First-principles data

* orthorhombic LiLa2O3 (Immm, #71): r2SCAN (remark: the magnetic order is undecided) maximum local magnetic moment 0.05 μ_B, saturation magnetic polarisation Js 0.08 T, Fermi-level spin polarization magnitude 7 %
* tetragonal K5Ni2O4F (P4/nmm, #129): r²SCAN+U volumetric mass density 2.81 g/cm^3, E_compound − E_competing phases 3 meV/atom
* tetragonal Cu3Hg2Ga3Si4Te16 (P-4, #81), temperature: 600, bands: hse06, carriers: electrons, doping: 19: AMSET without the carriers' screening of phonons (r²SCAN's bands fitted to HSE06's, with spin-orbit coupling) AMSET thermopower at n = 10¹⁹ cm⁻³ and T = 600 K -262 μV K⁻¹, (S²σ)_max (n-type, T = 600 K, AMSET) 9.8 μW/(cm K²), maximum n-type power factor along the best axis at 600 K (AMSET) 11.4 μW/(cm K²), AMSET n-type PF_best/PF_worst at 600 K and the optimal doping for the best axis 1.8, peak n-type ZT at 600 K with an assumed lattice thermal conductivity 0.40
* orthorhombic TaVNiB2 (Imm2, #44): r2SCAN cell volume per atom 10.2 Å³/atom
* SnS2 (Fd-3m): r2SCAN G-modulus 30 GPa, elastic modulus 73 GPa
* monoclinic Bi2MnTiO6 (P21, #4): r2SCAN calculated minimum direct band gap 1.09 eV
* tetragonal Ge5Te4I (I4/mmm, #139): r²SCAN+rVV10, from the Fermi surface average plasma frequency 3.78 eV
* tetragonal NiZnGa2 (P42/mnm, #136): r2SCAN cell volume per atom 15.1 Å³/atom
* MoTeSe (Pm): r²SCAN+rVV10 formation enthalpy -0.51 eV/atom
* RbNbSe2 (P63/mmc): r²SCAN+rVV10 volumetric mass density 5.89 g/cm^3, E_compound − E_competing phases 59 meV/atom, cohesive energy 4.41 eV/atom
* orthorhombic MgAl2O4 (Imma, #74): r2SCAN clamped-ion permittivity ε∞ computed with the r2SCAN functional 2.97 [measured: MgAl2O4 (Fd-3m): electronic permittivity 2.95 (square of refractive index, labelled sodium D line)]
* tetragonal CaGd2BeAl2Si2O12 (I41/acd, #142): r2SCAN volumetric mass density 5.26 g/cm^3, E_compound − E_competing phases 101 meV/atom, cohesive energy 6.52 eV/atom
* trigonal In8As2Se9 (P3, #143): r2SCAN electronic contribution to the dielectric constant 6.88
* monoclinic Cs4Hg3Zn3Ge2Se12 (C2, #5): r2SCAN formation enthalpy -0.81 eV/atom
* monoclinic Ni2GeTe3 (P21, #4): r²SCAN+rVV10 formation enthalpy -0.15 eV/atom
* trigonal PoSe2 (P-3m1, #164): optB86b-vdW volumetric mass density 7.05 g/cm^3
* tetragonal PtCu4 (I4/m, #87): r2SCAN √⟨v_F²⟩ 8.37 10⁵ m/s, plasma frequency along the a axis 6.75 eV, b-axis plasma frequency 6.75 eV, c-axis plasma frequency 6.53 eV
* orthorhombic InGeSiAs (Pmn21, #31): r²SCAN+rVV10 magnetization M 0.00 μB/atom
* bixbyite La2O3: HSE06 calculated minimum direct band gap 5.12 eV, calculated E_gap with SO coupling 4.93 eV, volumetric mass density 5.93 g/cm^3, E_compound − E_competing phases -484 meV/atom [measured: density 5.898 g/cm³ (cubic); La2O3 (C-form, Ia-3): optical gap 5.6 eV (film, onset of strong absorption, UV absorption edge)]
* tetragonal Au2Sn2Si3P6 (I-42m, #121): r²SCAN+rVV10 calculated Eg 0.00 eV
* triclinic CaCo4Sn2Sb10 (P1, #1), temperature: 300, bands: hse06, carriers: electrons, doping: 19: r²SCAN's bands fitted to HSE06's (with spin-orbit coupling) energy gap Eg of the band structure used, at the HSE06+SOC level 0.20 eV
* monoclinic ZnGaNbWMoO8 (Cc, #9): r2SCAN bulk modulus B 210 GPa
* tetragonal OsGe2 (P4/mmm, #123): HSE06, intrinsic part, bands filled at 300 K spin Hall conductivity σSH from the HSE06 hybrid functional 451 ħ/e S/cm, HSE06 spin Hall conductivity with spin polarization parallel to the spin current 144 ħ/e S/cm
* B2 HfOs, spin-orbit: if heavy: the Boltzmann equation for a metal (r²SCAN, scaled by Ziman's formula, with PBEsol's spin-orbit correction) ρph(77 K) from Ziman's formula (r2SCAN, with any SOC correction) 0.69 micro-ohm cm
* rhombohedral ScTiS3 (R-3, #148): r2SCAN (remark: the magnetic order is undecided) maximum local magnetic moment 0.56 μ_B, saturation magnetic polarisation Js 0.00 T
* trigonal VWMo (P3m1, #156): revTPSS cell volume per atom 14.7 Å³/atom
* tetragonal Co2Ti10N5I3 (P-4m2, #115): r2SCAN (remark: the magnetic order is undecided) magnetization M 0.07 μB/atom
* rhombohedral Y2Zn15Al2 (R-3m, #166): phonons alone in r²SCAN, at 300 K r2SCAN electron mean free path at 300 K 16.0 nm
* trigonal LaZrSbO6 (P312, #149): PBE0 formation enthalpy -2.80 eV/atom
* orthorhombic Th3PaC4 (Cmmm, #65): anisotropic Eliashberg theory in PBEsol superconducting critical temperature Tc (anisotropic Migdal–Eliashberg) 15.5 K
* orthorhombic CuPd3O4 (Pnnm, #58): r²SCAN+U magnetization M 0.00 μB/atom
* orthorhombic LiC (Cmcm, #63): r2SCAN magnetization M 0.00 μB/atom